| crystal | space group | system | method | result |
|---|---|---|---|---|
| AlN3Ti4 MAX phase | - | point defect In_Al, x_In = 25% | r2SCAN meta-GGA | theoretical highest occupied to lowest unoccupied eigenvalue gap 0.000 eV |
| Al5InSb6 | P3m1 | point defect Va_Sb^0 (site 4 of 6), supercell size: 48 atoms | HSE06 hybrid DFT | theoretical highest occupied to lowest unoccupied eigenvalue gap 0.000 eV |
| SSb6Te8 | Cm | point defect Te_Sb^0 (site 2 of 4), supercell size: 30 atoms | BEEF-vdW | theoretical highest occupied to lowest unoccupied eigenvalue gap 0.000 eV |
| O3W | P-421m | point defect Ge_W, substituted fraction x = 1/8 | HSE06 hybrid DFT | theoretical highest occupied to lowest unoccupied eigenvalue gap 1.603 eV; net spin magnetic moment per cell 2 μ_B; largest single-site spin moment (m_max) 0.816 μ_B |
| CdInSbS | R3m | - | HSE06 hybrid DFT | theoretical highest occupied to lowest unoccupied eigenvalue gap 0.185 eV |
| AlAs2In3P2 | P3m1 | point defect Al_i^0, supercell size: 32 atoms | sX-LDA | theoretical highest occupied to lowest unoccupied eigenvalue gap 0.000 eV |
| AsAuO3 | C2/m | point defect Va_O^0 (2-fold site), supercell size: 30 atoms | r2SCAN meta-GGA | theoretical highest occupied to lowest unoccupied eigenvalue gap 0.000 eV |
| fergusonite GdNbO4 | - | point defect Eu_Gd, substituted fraction x = 1/4 | r2SCAN0 | theoretical highest occupied to lowest unoccupied eigenvalue gap 4.965 eV; net spin magnetic moment per cell 27 μ_B; largest single-site spin moment (m_max) 6.960 μ_B |
| palmierite-type Ba3O8V2 | - | point defect Zr_V, substituted fraction x = 1/4 | DD-r2SCANH | theoretical highest occupied to lowest unoccupied eigenvalue gap 3.084 eV; net spin magnetic moment per cell 1 μ_B; largest single-site spin moment (m_max) 0.426 μ_B |
| γ-CuMoO4 | - | point defect N_O (site 6 of 12), substituted fraction x = 1/24 | evGW0@r2SCAN | theoretical highest occupied to lowest unoccupied eigenvalue gap 1.385 eV |
| AlAs6In6Sb | R3m | point defect P_As (site 6 of 6), x_P = 5.56% | SOGGA | theoretical highest occupied to lowest unoccupied eigenvalue gap 0.000 eV |
| NaInSeTe | Cc | Bi substituting for Te, 1 in 8 | HSE06 hybrid DFT | theoretical highest occupied to lowest unoccupied eigenvalue gap 1.096 eV; net spin magnetic moment per cell 1 μ_B; largest single-site spin moment (m_max) 0.355 μ_B |
| CrF6Mg | P312 | - | HSE12s | theoretical highest occupied to lowest unoccupied eigenvalue gap 3.975 eV; largest single-site spin moment (m_max) 1.772 μ_B |
| As4Ga3In4Sb3 | Cm | - | DFT-LDA | theoretical highest occupied to lowest unoccupied eigenvalue gap 0.000 eV |
| ordered Sn0.4Ge0.2Si0.4 | C2/m | point defect P_Ge, substituted fraction x = 1/6 | r2SCAN meta-GGA | theoretical highest occupied to lowest unoccupied eigenvalue gap 0.000 eV |
| 15R-CSi | - | point defect Mo_Si (site 5 of 5), x_Mo = 5% | HSE06 hybrid DFT | theoretical highest occupied to lowest unoccupied eigenvalue gap 0.965 eV; net spin magnetic moment per cell 2 μ_B; largest single-site spin moment (m_max) 1.125 μ_B |